## theta-Al2O3 (space group C2/m), vacancy of O next to a vacancy of O, charge +1, spin 1/2, on the O site with 3 Al at a mean 1.83 Å and the O site with 3 Al at a mean 1.79 Å, about C1 symmetry, nucleus: Al with 3 O at 1.77 to 1.82 Å, 2.62 Å from the atom with the most spin
DD-PBE0 on HSE06 geometries results
remark: this charge is never the stable one; the isotropic part lacks core polarization
²⁷Al isotropic hyperfine coupling constant: 129 MHz
²⁷Al anisotropic hyperfine constant b (A∥ = a + 2b): 8.03 MHz

## wurtzite aluminum nitride (space group P6<sub>3</sub>mc, No. 186), point defect Ta<sub>Al</sub>, charge +1, spin 1/2, about Cs symmetry, nucleus: Al with 4 N at 1.87 to 1.91 Å, 3.03 Å from the atom with the most spin
DD-PBE0 on HSE06 geometries results
remark: the isotropic part lacks core polarization
²⁷Al isotropic hyperfine coupling constant: 40.3 MHz
²⁷Al anisotropic hyperfine constant b (A∥ = a + 2b): 1.15 MHz